Cl8KNaTl2 (#82) | HSE06 (remark: doubtful: it includes the strain energy of another functional's geometry) | excess enthalpy over a mechanical mixture of I41/a KTlCl4 and I41/a NaTlCl4: 5.802 meV per atom
AgSr2Zn (#123), (110) surface, film thickness 10.9 Å | OFR2 | workfunction: 2.73 eV
AsIn8P7 (#47), Ge atom occupying an In lattice site (Ge_{In}) (site 1 of 4), substitution level 1/16 | r2SCAN | energy of substitution: 0.69 eV
Pt2AuSn4 (R-3m) | PBEsol | elastic tensor component C33: 205.7 GPa | elastic tensor component C44: 25.15 GPa | isotropic Poisson ratio (VRH): 0.378 | longitudinal sound speed in the polycrystalline material: 3.566 km s⁻¹ | transverse sound velocity v_t of the polycrystalline aggregate: 1.580 km s⁻¹ | Debye temperature (elastic): 190.2 K
AsP5 (Cm) | r²SCAN+rVV10 | direction-averaged hole mass m_h (harmonic mean): 0.423 m0
CoRhSnTi (#216) | r2SCAN (remark: not the ground state) | average DOS within approximately ±0.2 eV of the Fermi level: 0.185 states/eV per atom | average Fermi velocity: 2.656 10⁵ m/s | spin polarization near the Fermi level: 97.53 % | Hill shear modulus: 71.77 GPa | Young's modulus (Voigt–Reuss–Hill average): 190.1 GPa | elastic tensor component C11: 236.3 GPa
Pt5Al (P-62m), neutral Pt vacancy (next to 2 Al and 10 Pt), 36-atom cell | r2SCAN | average DOS within approximately ±0.4 eV of the Fermi level: 0.895 states/eV per atom
Be2P2Sr (#139), (100) surface, film thickness 9.1 Å | PET-MAD-S 1.6+D3(BJ) (machine-learned potential) | E_surf: 1.41 J/m2
Mo2Pt5Rh2 (#12), (100) surface, film thickness 8.2 Å | r²SCAN+SOC (remark: doubtful: it includes the strain energy of another functional's geometry) | E_surf: 2.29 J/m2
Al2As5GaIn2 (#119), Zn atom occupying an Al lattice site (Zn_{Al}), substitution level 1/6 | HSE06 | theoretical maximum gap around the Fermi energy: 1.139 eV | theoretical E_LUMO − E_HOMO: 0.000 eV
IrSiTe (P21/c), (010) surface, 6.3 Å film | LDA | ionization potential (IP): 5.01 eV
CaRhZn (#62) | SevenNet-0 (machine-learned potential) | volume per atom: 19.7 Å³ per atom
AuSb (R-3m) | PBEsol | average DOS within approximately ±0.4 eV of the Fermi level: 0.439 states/eV per atom
MoNi5 (#189) | EAM (force field) | elastic tensor component C44: 35.98 GPa | isotropic Poisson ratio (VRH): 0.355 | longitudinal sound speed in the polycrystalline material: 4.819 km s⁻¹ | transverse sound velocity v_t of the polycrystalline aggregate: 2.287 km s⁻¹ | Debye temperature (elastic): 338.2 K
AuBaSiZn2 (#107), (100) surface, film thickness 6.6 Å | TASK | workfunction: 3.05 eV
IrMg3Pt2Y3 (#189), (10-10) surface, film thickness 6.3 Å | SG4 (remark: doubtful: it includes the strain energy of another functional's geometry) | E_surf: 1.34 J/m2
PdPb2 (I4/mcm), (100) surface, 17.2 Å film | HSE06 | workfunction: 3.87 eV
BiGaSr4 (#15), In atom occupying a Bi lattice site (In_{Bi}), substitution level 1/4 | r²SCAN+SOC (remark: doubtful: it includes the strain energy of another functional's geometry) | energy of substitution: 1.33 eV
H6K2Mn (#225), (110) surface, film thickness 11.4 Å | r²SCAN+rVV10 | E_surf: 0.29 J/m2
Y4GeBiSe2 (P2/m), neutral C interstitial, 32-atom cell | rev-vdW-DF2 | average DOS within approximately ±0.4 eV of the Fermi level: 0.303 states/eV per atom
A15 niobium-germanium, Ta atom occupying a Nb lattice site (Ta_{Nb}), substitution level 1/24 | HSE06 (remark: doubtful: the cells may differ in a second way, such as a distortion that only some of them made, so their differences needn't come from the stated change) | average DOS within approximately ±0.4 eV of the Fermi level: 0.775 states/eV per atom
Pb2S3SeSn2 (#99) | HSE06 | theoretical minimum direct band gap: 0.377 eV
Sc4RuAg (P4/mmm), Os substituting for Ru, 1 in 4 | r2SCAN | length of lattice vector a: 3.247 Å | lattice parameter c: 11.89 Å | mean dopant-site bond length (CN = 8): 2.750 Å | ΔV/V (per-atom volumes): 0.200 %
InPd8 (#139), (110) surface, film thickness 17.6 Å | LDA (remark: doubtful: it includes the strain energy of another functional's geometry) | E_surf: 2.18 J/m2
Bi2InSe4 (#166), ultrathin sheet, 2 monolayers | r²SCAN+D3(BJ) | mean NN distance: 2.864 Å | thickness d from the bottommost to the topmost atom: 23.33 Å | average interlayer spacing: 13.02 Å
CrMn2Ni5 (#139) | TM (remark: doubtful: it includes the strain energy of another functional's geometry) | formation energy from the elements: -0.10 eV per atom
RuTa4 (#87), (100) surface, film thickness 10.8 Å | r2SCAN | average DOS within approximately ±0.2 eV of the Fermi level: 0.666 states/eV per atom
NbTa4 (#87), (001) surface, film thickness 11.5 Å | LDA | average DOS within approximately ±0.2 eV of the Fermi level: 1.124 states/eV per atom
NiPd2Se4 (#74), neutral Ni monovacancy (V_{Ni}), 28-atom host supercell | r²SCAN+rVV10 | average DOS within approximately ±0.4 eV of the Fermi level: 0.536 states/eV per atom
chalcopyrite cadmium silicon arsenide (#122), N atom occupying an As lattice site (N_{As}), substitution level 1/16 | optPBE-vdW (remark: doubtful: it includes the strain energy of another functional's geometry) | energy of substitution: 0.10 eV
Cd4HgS4Se (Cm), (010) surface, 4.2 Å film | HSE06 | ionization potential (IP): 6.39 eV
Ni2SnTi2 (#136), neutral Sn monovacancy (V_{Sn}), 40-atom simulation cell, with respect to the elemental phases | HSE06 (remark: doubtful: it includes the strain energy of another functional's geometry) | E_form: 3.74 eV